According to DFT (r2SCAN), Na3Mn2NpS6 (space group C2/m, No. 12) has a magnetic moment of 1.0 Bohr magnetons per atom.
According to DFT (r2SCAN), ScZr3Co8 (space group R3m, No. 160) has a magnetic moment of 0.6 Bohr magnetons per atom.